- H-transfer step from adsorbed CH$_{3}$C(C)CHC(CH$_{3}$)CH$_{2}$O to the Ru(0001) surface, CH$_{3}$C(C)CHC(CH$_{3}$)CH$_{2}$O* → CH$_{3}$C(C)CHC(CH$_{3}$)CHO* + H*: RPBE//rev-vdW-DF2 (remark: not checked against measurements) reaction energy for separately adsorbed reactants and products -0.29 eV
- Mo(111) surface reaction H* + AlI* → HI* + Al*: rev-vdW-DF2 (remark: this method puts whole depositions too far uphill) reaction energy for separately adsorbed reactants and products 1.73 eV